Compound  Symmetry  System  Theory  Remark  Result
BaFeRhP2  I-4m2  +1% uniaxial strain along [001]  DFT (r2SCAN)  -  lowest zone-centre optic mode frequency (negative when imaginary) 83.81 1/cm
BaO6Se2Sr  R-3  -  SevenNet-0+D3(BJ) (machine-learned potential)  -  lowest zone-centre optic mode frequency (negative when imaginary) 70.35 1/cm
Na2Se4SiZn  I-4  -  DFT (PBEsol)  -  lowest zone-centre optic mode frequency (negative when imaginary) 46.63 1/cm; ⟨ε∞⟩ 5.413; long-wavelength index of refraction (isotropic average) 2.327; birefringence (ne − no) -0.017
ErVO4  I41/a  -  MACE-MPA-0 (machine-learned potential)  -  lowest zone-centre optic mode frequency (negative when imaginary) 102.1 1/cm
BeMg3Te4  P-43m  -  DFT (PBEsol)  -  lowest zone-centre optic mode frequency (negative when imaginary) 52.12 1/cm
wurtzite BeS  P63mc  +0.75% biaxial strain in the (11-20) plane  DFT (PBEsol)  -  lowest zone-centre optic mode frequency (negative when imaginary) 157.2 1/cm
AsIn4P3  Pm-3m  uniaxial [110] strain of +2%, laterally clamped  PET-OMat-S (machine-learned potential)  -  lowest zone-centre optic mode frequency (negative when imaginary) 22.77 1/cm
K3Nb2O8Y  P-3m1  -  DFT (PBEsol)  -  lowest zone-centre optic mode frequency (negative when imaginary) -30.84 1/cm; ⟨ε∞⟩ 3.269; long-wavelength index of refraction (isotropic average) 1.808; birefringence (ne − no) 0.033
C4Nb3Zr  I4/mmm  -  DFT (PBEsol)  -  lowest zone-centre optic mode frequency (negative when imaginary) 165.1 1/cm; ρph(300 K) in the ab plane 20.63 μΩ cm; phonon-limited resistivity along the c axis at room temperature 25.67 μΩ cm; electron-phonon coupling strength λ 0.735; 300 K electron mean free path 4.277 nm
magnesium metatitanate perovskite  Pnma  -  MACE-MPA-0 (machine-learned potential)  -  lowest zone-centre optic mode frequency (negative when imaginary) -174.6 1/cm
FeP4  C2221  -  DFT (r2SCAN)  -  lowest zone-centre optic mode frequency (negative when imaginary) 175.9 1/cm
AgAu2InSn2  R3m  -  MACE-MPA-0 (machine-learned potential)  -  lowest zone-centre optic mode frequency (negative when imaginary) 27.22 1/cm
IrLaZn  P-6m2  -  DFT (PBEsol)  -  lowest zone-centre optic mode frequency (negative when imaginary) 70.28 1/cm
IrNiW2  Pmm2  uniaxial strain ∥ [100]: +1.5%  PET-OMat-S (machine-learned potential)  -  lowest zone-centre optic mode frequency (negative when imaginary) 69.63 1/cm
Te (tellurium)  P3121  -  PBEsol+D3  doubtful: it relaxed to a cell whose proportions differ from the given one's by over 8%  lowest zone-centre optic mode frequency (negative when imaginary) 82.72 1/cm
Al2InO6Sc  P-3m1  at 12 GPa  DFT (r2SCAN)  -  lowest zone-centre optic mode frequency (negative when imaginary) 119.2 1/cm
AgCsKSb  P21/m  ε_biax = -1.2% in the (001) plane  hybrid DFT (HSE06)  -  lowest zone-centre optic mode frequency (negative when imaginary) 42.51 1/cm
Al4AsInSb4  R3m  -  PET-OMat-S (machine-learned potential)  -  lowest zone-centre optic mode frequency (negative when imaginary) 30.67 1/cm
Ca2IrSi  Amm2  -  PET-OMAD-S (machine-learned potential)  -  lowest zone-centre optic mode frequency (negative when imaginary) 108.5 1/cm
As2Ga4InSb3  Imm2  ε_biax = +1% in the (001) plane  MACE-MPA-0+D3(BJ) (machine-learned potential)  -  lowest zone-centre optic mode frequency (negative when imaginary) 42.89 1/cm
AlAsB3P3  Amm2  -  SevenNet-0 (machine-learned potential)  -  lowest zone-centre optic mode frequency (negative when imaginary) 77.58 1/cm
Mg4Se5Zn  R3m  -  DFT (r2SCAN)  -  lowest zone-centre optic mode frequency (negative when imaginary) 34.20 1/cm; ⟨ε∞⟩ 4.638; long-wavelength index of refraction (isotropic average) 2.154; birefringence (ne − no) -0.033
Ti4IrAg  P4/mmm  -  MACE-MPA-0 (machine-learned potential)  -  lowest zone-centre optic mode frequency (negative when imaginary) 82.50 1/cm
Nb4Rh  I4/m  -  HISS  -  lowest zone-centre optic mode frequency (negative when imaginary) 129.9 1/cm